Simulation summary

formula	symmetry	case	functional	remark	step dipole moment per period (positive if it lowers the work function) [D]
cubic nickel	Fm-3m, #225	close-packed B-type step (triangular microfacet) on the (111) surface, unreconstructed, one layer high, from the vicinal (775) surface with terraces 13.4 Å wide	r²SCAN+rVV10 on rescaled PBEsol geometries	such dipoles came out smaller than the few measured ones	0.175